DFT results

formula; space group; case; theory; DOS within ~0.2 eV of EF [states/eV per atom]
hexagonal TaWCo6; P-6m2; -3.6% (11-20) biaxial strain; RPBE; 0.909